Simulation summary

V6Cr4MoIn intermetallic [Immm] was studied in HSE12s (remark: doubtful: it includes the strain energy of another functional's geometry), where its enthalpy of mixing ΔH_mix from the Immm end members V6Cr5In and V6Mo5In equals 23.15 meV per atom.